## Cd5OS4 (No. 119), (100)-oriented surface, 4.1 Å thick film
r2SCAN+D3(BJ) results
remark: doubtful: the cells may differ in a second way, such as a distortion that only some of them made, so their differences needn't come from the stated change
E_vac − E_VBM: 5.9 eV

## Rb2PuCl6 (No. 164), (10-10)-oriented surface, 18.8 Å thick film
PBEsol results
E_vac − E_VBM: 5.2 eV

## Mg2Zn2Se3Te (No. 8), (010)-oriented surface, 4.2 Å thick film
r2SCAN+D3(BJ) results
E_vac − E_VBM: 6.2 eV

## CsZnI3 (No. 12), (110)-oriented surface, 8.2 Å thick film
MS2 results
E_vac − E_VBM: 6.2 eV

## In2AlP3 (No. 36), (110)-oriented surface, 4.0 Å thick film
HSE06 results
E_vac − E_VBM: 6.1 eV

## LaAuAsH (No. 156), (11-20)-oriented surface, 8.7 Å thick film
sX-LDA results
E_vac − E_VBM: 4.8 eV

## HfZrS3Te (No. 6), isolated sheet, 2-layer
HSE06+D3 results
E_vac − E_VBM: 5.4 eV

## Mg2GeO4 (Fddd), (001) surface, 5.4 Å film
HISS results
E_vac − E_VBM: 8.3 eV

## Sn2NiF6, isolated sheet
N12 results
E_vac − E_VBM: 6.8 eV

## Ca2AsH (No. 129), (100)-oriented surface, 4.4 Å thick film
r2SCAN+D3(BJ) results
E_vac − E_VBM: 3.7 eV

## ordered Ga0.5Al0.5Bi (No. 160), (11-20)-oriented surface, 11.2 Å thick film
HISS results
E_vac − E_VBM: 4.7 eV

## tribarium tungstate (Ba3WO6) (No. 12), (010)-oriented surface, 9.1 Å thick film
r²SCAN results
E_vac − E_VBM: 5.0 eV

## ordered GaSe0.5S0.5, iodine atom occupying a selenium lattice site (I_Se) in a sheet, site fraction 1/8
r²SCAN results
remark: doubtful
E_vac − E_VBM: 4.6 eV

## Nb3TeI7 (No. 156), isolated sheet, 2-layer
LDA results
remark: doubtful
E_vac − E_VBM: 4.5 eV

## palladium monosulfide (PdS) (No. 131), (101)-oriented surface, 12.1 Å thick film
LDA results
E_vac − E_VBM: 5.8 eV

## ordered K2.5Li0.5Sb (No. 166), (10-10)-oriented surface, 5.1 Å thick film
r2SCAN+D3(BJ) results
E_vac − E_VBM: 1.8 eV

## Cd2ZnSe3, (110) film, about 8 Å thick ({21-30} on the underlying hexagonal axes), with Te for the outermost Se
HSE06 results
E_vac − E_VBM: 6.2 eV

## Na3Ca2BiO6 (No. 70), (001)-oriented surface, 5.0 Å thick film
LAK results
E_vac − E_VBM: 4.1 eV

## KNCO (No. 160), (11-20)-oriented surface, 8.3 Å thick film
r2SCAN+rVV10 results
E_vac − E_VBM: 5.8 eV

## AgF2H (R-3m), (11-20) surface, 3.7 Å film
PBEsol results
E_vac − E_VBM: 6.4 eV

## lead metastannate (PbSnO3) (No. 148), (11-20)-oriented surface, 5.5 Å thick film
LDA results
E_vac − E_VBM: 6.4 eV

## Na2TlPS4 (No. 121), (100)-oriented surface, 10.6 Å thick film
SOGGA results
E_vac − E_VBM: 5.5 eV

## Rb2SrSn2Se4 (No. 12), (010)-oriented surface, 8.4 Å thick film
PBEsol results
E_vac − E_VBM: 4.1 eV

## HfSSe, neutral selenium on the hafnium site (Se_Hf) (next to 2 S and 4 Se) in a sheet, supercell of 36 atoms
HISS+SOC results
E_vac − E_VBM: 6.9 eV

## Pt4S2Se3Te3 (No. 8), isolated sheet, 1-layer
HISS results
remark: doubtful: this k-mesh is coarse for a metal
E_vac − E_VBM: 4.8 eV

## NaMoO3F (No. 11), (010)-oriented surface, 7.4 Å thick film
MS2 results
E_vac − E_VBM: 8.3 eV

## NaRhS2 (No. 164), (11-20)-oriented surface, 10.8 Å thick film
PBEsol results
E_vac − E_VBM: 4.6 eV

## Pb2CdO2I2, isolated sheet
r2SCAN+rVV10 results
E_vac − E_VBM: 5.9 eV

## Cu4ZrS4 (I-42m), (001) surface, 10.7 Å film
r²SCAN results
E_vac − E_VBM: 6.0 eV

## NaGaO2 (Pna21), (010) surface, 10.8 Å film
r2SCAN+rVV10 results
E_vac − E_VBM: 6.0 eV

## Ga5PAs2Sb2 (No. 119), (100)-oriented surface, 8.2 Å thick film
PBEsol results
E_vac − E_VBM: 4.6 eV

## LuCuZnAs2 (No. 156), (11-20)-oriented surface, 4.0 Å thick film
r²SCAN results
E_vac − E_VBM: 4.7 eV